| Compound | Symmetry | System | experiment | Functional | Remark | Result |
|---|---|---|---|---|---|---|
| Ba2InO3F | P4/nmm | - | - | evGW@r2SCAN | - | theoretical minimum vertical band gap 5.111 eV |
| Cu3AsSe4 | P-43m | - | Cu3AsSe4 (I-42m): formation enthalpy -157.2 kJ/mol (298 K, EMF) | PET-OMAD-S (machine-learned potential) | - | E_f -0.12 eV per atom |
| rubidium bisulfide | P2_1/m | +1.5% biaxial strain in the (010) plane | - | r²SCAN | - | maximum first-shell S–neighbour separation r_max 1.345 Å |
| Cu2ZrTe3 | C2/m | at 6 GPa | - | HSEsol | - | volume per atom 22.1 Å3/atom |
| YCoIn2 | Cmcm | - | - | r²SCAN | - | calculated density 7.647 g/cm³; mean distance to the closest neighbouring atom 2.718 Å; lattice parameter along the a axis 4.255 Å; b lattice parameter 10.28 Å; c-axis length 7.499 Å; mean interatomic distance between cobalt and its 9 nearest neighbouring atoms 2.796 Å |
| Hf3ZrTa2Nb2Ge4 | C2 | - | - | PBEsol | - | volume per atom 17.9 Å3/atom |
| CsSnTeS2 | P1 | - | - | optB88-vdW | - | theoretical minimum vertical band gap 1.087 eV |
| ZrAg2Au | I4/mmm | - | - | PBEsol+SOC | - | density of states N(E) averaged over approximately E_F ± 0.2 eV 0.597 states/eV per atom |
| SrAgGe3 | I4mm | - | - | SevenNet-0 (machine-learned potential) | - | softest optical mode frequency at q = 0 (negative if unstable) 33.85 1/cm |
| ZrCuGaAl | Pmmm | - | - | r²SCAN | without LO-TO splitting | ω_max(Γ) 338 1/cm |
| Ca2H3Br | P-3m1 | - | - | r²SCAN | - | ε_s 13.5 |
| In4LaCd | P4/mmm | - | - | PET-OMAD-S (machine-learned potential) | - | E_f -0.23 eV per atom |
| BaMgAg2In2 | P-3m1 | - | - | PET-MAD-S 1.6 (machine-learned potential) | - | bulk modulus B 46 GPa |
| Al4P3Sb | I-42m | on the lattice of Ga4P3Sb | - | M06-SX | - | theoretical minimum vertical band gap 1.783 eV |
| Ti2GeN | P63/mmc | - | - | TM | - | theoretical E_gap 0.00 eV |
| Sc2ZnAl | Pmma | - | - | SevenNet-0 (machine-learned potential) | - | volume per atom 19.2 Å3/atom |
| In5PSb4 | I-4 | - | - | HSE06 | - | theoretical E_gap 0.41 eV |
| Cd7S2Se3Te2 | R3m | - | - | AM05 | doubtful: it includes the strain energy of another functional's geometry | E_f -0.51 eV per atom |
| NaCaCO3F | P-6m2 | - | - | RPA@r2SCAN | - | E_f -2.53 eV per atom |
| Sn2S3Se | P-1 | - | - | r2SCAN+D3(BJ) | - | E_f -0.55 eV per atom |
| InMnVBr6 | P312 | - | - | r²SCAN | without LO-TO splitting | ω_max(Γ) 219 1/cm |
| MoCu2Al | P6_3/mmc | - | - | r2SCAN-L | doubtful: it includes the strain energy of another functional's geometry | E_f 0.14 eV per atom |
| MoZrCrRu | P4mm | - | - | HSE06 | - | softest optical mode frequency at q = 0 (negative if unstable) 103.5 1/cm |
| Al4PAs2Sb | R3m | +2% uniaxial strain along [0001] | - | r²SCAN | - | strain energy E_s 3.949 meV per atom; σ (uniaxial, tension positive) 2.655 GPa |